According to PET-OMAD-S (machine-learned potential), MoRe (space group Pm-3m) has a formation energy per atom of 0.09 eV/atom.

According to SevenNet-0 (machine-learned potential), AuMnSb (space group I-4m2, No. 119) (remark: doubtful) has a formation energy per atom of -0.01 eV/atom.

According to DFT-PBE, Be4PdZn (space group F-43m, No. 216) has a formation energy per atom of -0.30 eV/atom.

At the DFT-PBE level, Al2AsSb (space group R3m) (remark: doubtful: it includes the strain energy of another functional's geometry) shows a formation energy per atom of -0.29 eV/atom.